Computed values

Crystal, Case, Functional, HSE06 hybrid-functional diffusion barrier of fluorine vacancies along the easiest route [eV]
fluorite calcium fluoride, "ion: F, by: vacancy, directions: 1", "a search for hops corrected in HSE06 (with a learned potential, which alone relaxed some or all structures)", 0.26